First-principles data

Task: estimate the LDA result for VTaN<sub>2</sub> (P-3m1).
Answer: B<sub>0</sub> 366 GPa

Task: estimate the LDA result for In<sub>4</sub>NPAs<sub>2</sub> (Cm).
Answer: B<sub>0</sub> 70 GPa

Q: What does PBEsol give for La3Al (Pm-3m)?
A: The B<sub>0</sub> is 44 GPa.

Task: estimate the vdW-DF-cx result for half-Heusler LiMgBi (F-43m).
Answer: B<sub>0</sub> 31 GPa

In experiments on CdTe (F-43m), the bulk modulus is 42.4 GPa (cubic, 298 K).
Q: What does PET-OMAD-S+D3(BJ) (machine-learned potential) give for CdTe (cadmium(II) telluride)?
A: The B<sub>0</sub> is 45 GPa.

Q: What does PBE give for Li3In (Fm-3m)?
A: The B<sub>0</sub> is 26 GPa.

Q: What does SevenNet-0 (machine-learned potential) give for ordered Sn<sub>0.625</sub>Ge<sub>0.375</sub> (P-43m)?
A: The B<sub>0</sub> is 41 GPa.

Task: estimate the PBE result for Pd<sub>2</sub>LiBi (Fm-3m).
Answer: B<sub>0</sub> 79 GPa